Simulation summary

With PET-OMat-S+D3(BJ) (machine-learned potential), we obtain for Sn3Zr2SSe9 (P3m1, no. 156) an E_f of -0.78 eV per atom.